HISS+SOC run on orthorhombic Ga5ZnZr2 (space group Cmmm, no. 65) finished: cell volume per atom = 17.1 Å^3/atom
OFR2 run on cubic SnNiLuLi (space group F-43m, no. 216) finished: conduction-band effective mass = 0.70 m0
r2SCAN run on cubic AgPdZrMg (space group F-43m, no. 216) finished: heat of formation = -0.40 eV atom⁻¹
PET-MAD-S 1.6 (machine-learned potential) run on orthorhombic CdSrBaBr6 (space group Imm2, no. 44) finished: frequency of the lowest Γ-point optical mode (negative values denote imaginary frequencies) = -58.71 cm^-1